First-principles data

the reaction Ru(Me-amd)2(CO)2* → Ru(CH3NC(CH3)NCH2)(Me-amd)(CO)2* + H* on Ru(0001) precovered with 5.0 H per nm² (1.59 nm² cell, Me-amd: N,N'-dimethylacetamidinate) was studied in harmonic transition-state theory on r2SCAN+rVV10//rev-vdW-DF2 (remark: the same calculation in rev-vdW-DF2 missed its lab check on clean surfaces' barriers; the search may have missed a lower arrangement of the layer; may be too fast, as any rise to the separated fragments isn't counted), where its log10 of the forward rate constant in s⁻¹ at 200 °C equals 7.6, its log10 of the forward rate constant in s⁻¹ at 300 °C equals 8.7, its log10 of the forward rate constant in s⁻¹ at 400 °C equals 9.4 and its common logarithm of the reaction probability per surface collision from the gas phase at 300 °C, layer blocking not included equals 0.0. Within harmonic transition-state theory on RPBE//rev-vdW-DF2, the reaction Mo(C2H4)Br3* → MoBr3* + C2H4* on Mo(110) (remark: a lower path, on which other bonds change too, may exist; a reactant or product has no intact minimum; further bonds break past the saddle) is found to have a log10 of the forward rate constant in s⁻¹ at 200 °C of 3.0, a log10 of the forward rate constant in s⁻¹ at 300 °C of 4.6 and a log10 of the forward rate constant in s⁻¹ at 400 °C of 5.8. Within harmonic transition-state theory on optB88-vdW//rev-vdW-DF2, the dissociation of adsorbed CH$_{3}$CN into adsorbed CH$_{2}$CN and H on the Ni/Si-terminated NiSi(111) surface (remark: the same calculation in rev-vdW-DF2 missed its lab check on barriers) is found to have a log10 of the forward rate constant in s⁻¹ at 200 °C of 1.6, a log10 of the forward rate constant in s⁻¹ at 300 °C of 3.5, a log10 of the forward rate constant in s⁻¹ at 400 °C of 4.9, a log10 of the reverse rate constant in s⁻¹ at 300 °C, per site at unit coverages of 2.0 and a log10 of the reaction probability per gas-surface collision at 300 °C of 0.0. the reaction SiH3OC(CH3)(CHC(CH3)(O))* → SiH2OC(CH3)(CHC(CH3)(O))* + H* on Rh(211) was studied in harmonic transition-state theory on r2SCAN+rVV10//rev-vdW-DF2 (remark: the same calculation in rev-vdW-DF2 missed its lab check on barriers; a lower, chelated state may have been missed; it probably has a faster way to split; the saddle is mainly another motion than the bond's breaking; the slab's lower magnetic state isn't used), where its log10 of the forward rate constant in s⁻¹ at 200 °C equals 12.3, its log10 of the forward rate constant in s⁻¹ at 300 °C equals 12.4 and its log10 of the forward rate constant in s⁻¹ at 400 °C equals 12.5. the dissociation of adsorbed CH$_{3}$C(CH$_{2}$)CH$_{2}$ into adsorbed CH$_{3}$C(CH)CH$_{2}$ and H on the Al/Ni-terminated NiAl(110) surface was studied in harmonic transition-state theory on RPBE//rev-vdW-DF2, where its log10 of the forward rate constant in s⁻¹ at 200 °C equals 2.1, its log10 of the forward rate constant in s⁻¹ at 300 °C equals 3.8, its log10 of the forward rate constant in s⁻¹ at 400 °C equals 5.1 and its log10 of the reverse rate constant in s⁻¹ at 300 °C, per site at unit coverages equals 7.2. the IrF$_{6}$ + B → IrF$_{5}$ + BF reaction with all species adsorbed on Ir(111) was studied in harmonic transition-state theory on RPBE//rev-vdW-DF2 (remark: the saddle is only one stage's, and another may be higher; DFT didn't follow the whole path), where its common logarithm of the rate constant of the forward reaction in s⁻¹ per site, at 200 °C and unit coverages equals 9.4, its common logarithm of the rate constant of the forward reaction in s⁻¹ per site, at 300 °C and unit coverages equals 9.9, its common logarithm of the rate constant of the forward reaction in s⁻¹ per site, at 400 °C and unit coverages equals 10.3 and its log10 of the reverse rate constant in s⁻¹ at 300 °C, per site at unit coverages equals -12.6. Within harmonic transition-state theory on RPBE//rev-vdW-DF2, PtF$_{5}$_ad → PtF$_{4}$_ad + F_ad on PtSi (011) (Si-terminated, axes b < a < c) (remark: the path may rise further; only an estimate, as no saddle converged; further bonds break past the saddle) is found to have a log10 of the forward rate constant in s⁻¹ at 200 °C of 12.2, a log10 of the forward rate constant in s⁻¹ at 300 °C of 12.3, a log10 of the forward rate constant in s⁻¹ at 400 °C of 12.3 and a log10 of the reverse rate constant in s⁻¹ at 300 °C, per site at unit coverages of -13.7. Within harmonic transition-state theory on optB88-vdW//rev-vdW-DF2, the reaction Hacac* → acac* + H* on Si-terminated CoSi2(111) (Hacac: acetylacetone (enol), acac: acetylacetonate) (remark: the same calculation in rev-vdW-DF2 missed its lab check on barriers) is found to have a log10 of the forward rate constant in s⁻¹ at 200 °C of 11.1, a log10 of the forward rate constant in s⁻¹ at 300 °C of 11.8, a log10 of the forward rate constant in s⁻¹ at 400 °C of 12.2, a log10 of the reverse rate constant in s⁻¹ at 300 °C, per site at unit coverages of 4.6 and a log10 of the reaction probability per gas-surface collision at 300 °C of -0.4. Within harmonic transition-state theory on r2SCAN+rVV10//rev-vdW-DF2, the reaction SiH4* → SiH3* + H* on Ni-terminated δ-Ni2Si(100) (axes b < a < c) (remark: the same calculation in rev-vdW-DF2 missed its lab check on barriers) is found to have a log10 of the forward rate constant in s⁻¹ at 200 °C of 11.6, a log10 of the forward rate constant in s⁻¹ at 300 °C of 11.9, a log10 of the forward rate constant in s⁻¹ at 400 °C of 12.0, a log10 of the reverse rate constant in s⁻¹ at 300 °C, per site at unit coverages of 7.5 and a log10 of the reaction probability per gas-surface collision at 300 °C of 0.0. cyclo[CH(SiH$_{2}$)CHCHCHCH]* → cyclo[CH(SiH)CHCHCHCH]* + H* on Si-terminated C54-TiSi$_{2}$(111) was studied in harmonic transition-state theory on rev-vdW-DF2 (remark: this method missed its lab check on barriers), where its log10 of the forward rate constant in s⁻¹ at 200 °C equals 10.5, its log10 of the forward rate constant in s⁻¹ at 300 °C equals 10.9, its log10 of the forward rate constant in s⁻¹ at 400 °C equals 11.3 and its log10 of the reverse rate constant in s⁻¹ at 300 °C, per site at unit coverages equals 7.8. the elementary step CH$_{3}$C(O)CHO* + * → CH$_{3}$C(O)CO* + H* on Cu(111) was studied in harmonic transition-state theory on rev-vdW-DF2 (remark: this method missed its lab check on barriers), where its log10 of the forward rate constant in s⁻¹ at 200 °C equals 4.4, its log10 of the forward rate constant in s⁻¹ at 300 °C equals 6.1, its log10 of the forward rate constant in s⁻¹ at 400 °C equals 7.3, its log10 of the reverse rate constant in s⁻¹ at 300 °C, per site at unit coverages equals 8.8 and its log10 of the reaction probability per gas-surface collision at 300 °C equals -3.1. Within harmonic transition-state theory on r2SCAN+rVV10//rev-vdW-DF2, the reaction Al(CH3)2Cl* + TaF5* → Al(CH3)2ClF* + TaF4* on Al-terminated Al3Ta(110) (remark: the same calculation in rev-vdW-DF2 missed its lab check on barriers; further bonds break past the saddle) is found to have a common logarithm of the rate constant of the forward reaction in s⁻¹ per site, at 200 °C and unit coverages of 9.5, a common logarithm of the rate constant of the forward reaction in s⁻¹ per site, at 300 °C and unit coverages of 10.0, a common logarithm of the rate constant of the forward reaction in s⁻¹ per site, at 400 °C and unit coverages of 10.4 and a log10 of the reverse rate constant in s⁻¹ at 300 °C, per site at unit coverages of 6.7. Within harmonic transition-state theory on r2SCAN+rVV10//rev-vdW-DF2, CH$_{3}$CH* → CH$_{2}$CH* + H* on Ru/Si-terminated RuSi(110) with the CsCl structure (remark: the same calculation in rev-vdW-DF2 missed its lab check on barriers) is found to have a log10 of the forward rate constant in s⁻¹ at 200 °C of 10.1, a log10 of the forward rate constant in s⁻¹ at 300 °C of 10.5, a log10 of the forward rate constant in s⁻¹ at 400 °C of 10.8 and a log10 of the reverse rate constant in s⁻¹ at 300 °C, per site at unit coverages of 8.0. the reaction TiCp2* → Ti(cyclo[CCHCHCHCH])(Cp)* + H* on Al-terminated Al3Ti(110) was studied in harmonic transition-state theory on RPBE//rev-vdW-DF2 (remark: a bond is so stretched that an adsorbate may be little more than its pieces; the barrier may be too low, as DFT didn't follow the whole path), where its log10 of the forward rate constant in s⁻¹ at 200 °C equals 4.3, its log10 of the forward rate constant in s⁻¹ at 300 °C equals 5.8 and its log10 of the forward rate constant in s⁻¹ at 400 °C equals 6.8.